Task: estimate the LAK on r2SCAN geometries result for an O atom (bonded to 1 Ga and 2 Zn; 3.01 Å from the defect) at interstitial H (charge -1; as H on metal; nearest metals Ga at 1.6 Å, In at 2.1 Å, Zn at 2.6 Å, Zn at 3.2 Å and Zn at 3.3 Å) in amorphous InGaZnO4 (cooled at 3 K/ps) (remark: such values missed their lab check; a learned potential made the glass; usually not the lowest form at this charge; includes a lasting rearrangement of the glass).
Answer: quadrupole coupling C_Q of ¹⁷O 4.82 MHz

Task: estimate the rev-vdW-DF2 on r2SCAN+rVV10 geometries result for one CO molecule in a-SiC:H with 42 at.% H (modeled as Si40C44H60) (at one cell's bottleneck, in a ring of 10 Si and 10 C atoms, centred 1.61 Å from the nearest atom of the undisturbed glass, closest contact C to H 1.85 Å) (remark: not checked against measurements; the glass is a bond-switching model; for the intact gas, which may also react with the glass).
Answer: barrier to permeation (highest point of the easiest path through the glass, relative to the free gas) 1.78 eV and barrier to diffusion (highest point of the easiest path through the glass, relative to the lowest site) 2.14 eV

Task: estimate the ωB97X-D3(BJ) result for the reactant complex of the gas-phase reaction Hf(CH3O)3Cp + cyclo[OSiH2OSiH2OSiH2] → Hf(OSiH2OSiH2OSiH2(cyclo[CHCHCHCHCH]))(CH3O)3 (singlet; second reactant: a molecular model of a siloxane ring of three Si; surface modeled: silica).
Answer: entropy at 298 K and 1 bar relative to the separated reactants -204.5 J/(mol K), O-Si distance (shorter additional bond between the two reactants) 2.09 Å, O-Si Mayer bond order (shorter additional bond between the two reactants) 0.34, O-Si distance (longer additional bond between the two reactants) 2.13 Å, O-Si Mayer bond order (longer additional bond between the two reactants) 0.31 and total Hirshfeld charge on the first reactant's atoms 0.26 e

Task: estimate the HSE06 on r2SCAN geometries result for interstitial H (charge 0; as H on metal; nearest metals Zn at 1.9 Å, In at 2.0 Å, Ga at 2.6 Å, In at 2.9 Å and Zn at 3.0 Å) in a-InGaZnO (In:Ga:Zn = 3:1:2) (remark: not checked against measurements; a learned potential made the glass; the structure isn't a minimum in HSE06; this form is never the stable one in HSE06).
Answer: standard deviation of the whole ESR pattern from In, Ga and H hyperfine splittings 37.7 mT, standard deviation of the whole ESR pattern from In, Ga and H hyperfine splittings (without the nucleus that adds most) 16.1 mT and participation ratio of the spin (as a share of a cell of about 170 atoms) 0.045

Q: What does r2SCAN ΔSCF give for the Al_N defect in AlN (charge +2, atom: Al with 2 N at 2.08 to 2.18 Å and 4 Al at 2.25 to 2.69 Å, part of the defect) (remark: such values missed their lab check, which had only other elements)?
A: The core-level Al 2p binding-energy shift (relative to the perfect crystal) is 0.21 eV, the initial-state part of the Al 2p shift (relative to the perfect crystal) is 1.00 eV and the final-state (screening) part of the Al 2p shift (relative to the perfect crystal) is -0.79 eV.

Task: estimate the r2SCAN result for InGaZnO4 (R3m) with Si on 6.25% of the In sites (7.7×10²⁰ cm⁻³) (crystal with Ga and Zn in separate layers, periodic array of neutral dopants, at the undoped r2SCAN lattice, no spin-orbit coupling) (remark: not checked against measurements).
Answer: shift of the valence band edge on doping (aligned at the host's cores) 0.010 eV, spectral weight kept by the valence band edge 97 %, share of the valence band edge on Si 0.0 %, shift of the conduction band edge on doping (aligned at the host's cores) -0.069 eV, spectral weight kept by the conduction band edge 99 % and share of the conduction band edge on Si 0.9 %

Task: estimate the RPBE//rev-vdW-DF2 result for CCHCHCHCC on Ir(211) (remark: the same calculation in rev-vdW-DF2 missed its lab check).
Answer: formation energy (against CH4(g) and H2(g)) 7.91 eV

Task: estimate the optB88-vdW//r2SCAN+rVV10 result for the reaction [C4H9S]* + Hf(NMe2)4 → NMe2* + [C4H9S]Hf(NMe2)3 (Hf(NMe2)4 = tetrakis(dimethylamido)hafnium) at a full inhibitor layer of butanethiol (bound by BuSH → C4H9S* + ½ H2; 5.6 per nm²), less one molecule per cell, on Cu(110) (clean surface) (1.08 nm² cell) (remark: not checked against measurements; a higher saddle may lie on the way; a surface atom is drawn up, over an unknown barrier; an inhibitor lifts off the surface, over an unknown barrier; from a constrained structure, not a true saddle; the true top may be higher).
Answer: transition-state energy (relative to the separated reactants) 1.13 eV and activation barrier (from the adsorbed state) 2.16 eV

Task: estimate the CCSD(T)//PBE0-D3(BJ) result for the gas-phase reaction GaCl(NH2)2 → Ga(NH2)2 + Cl (remark: not checked against measurements).
Answer: bond dissociation enthalpy at 298 K 442.9 kJ/mol

Q: What does r2SCAN give for Ta segregated at the Σ9 (221)[1-10] symmetric tilt grain boundary in bcc Mo (one solute atom per 0.89 nm²) (remark: this method missed its lab check)?
A: The segregation energy from a substitutional site in bulk Mo (negative if bound) (most stable site) is -0.37 eV.

Task: estimate the CCSD(T)//PBE0-D3(BJ) result for the gas-phase reaction Mn(MeCp)(CO)3 → Mn(CO)3 + MeCp (remark: not checked against measurements; a ground state's spin is unsure; a large T1 diagnostic).
Answer: bond dissociation enthalpy at 298 K 537.5 kJ/mol

Task: estimate the PBEsol result for N_i diffusion in Si (path: the lowest for long-range travel, charge -1) (remark: the same calculation in r2SCAN missed its lab check).
Answer: migration volume (positive if pressure raises the barrier) -7.8 Å³, slope of the migration barrier with tensile biaxial strain in the (001) plane (minimum over orientations) -51 meV/%, slope of the migration barrier with tensile biaxial strain in the (001) plane (maximum over orientations) 268 meV/%, slope of the migration barrier with tensile strain under uniaxial stress along [110] (minimum over orientations) -24 meV/% and slope of the migration barrier with tensile strain under uniaxial stress along [110] (maximum over orientations) 196 meV/%